Computed values

According to r2SCAN+rVV10, 1T-TiTe2 in P-3m1 (+3% biaxial strain in the (0001) plane) has a softest optical mode frequency at q = 0 (negative if unstable) of 101.9 cm-1.
At the PBE level, YZr2Ni3Al3 in Imm2, orthorhombic shows a lattice parameter a of 7.130 Å, a lattice parameter b of 12.09 Å, a lattice constant c of 6.992 Å, a mass per unit volume of 5.823 g/cm3, an average distance from each atom to its closest neighbor of 2.601 Å and a minimum distance from Ni to its nearest neighbors of 2.449 Å.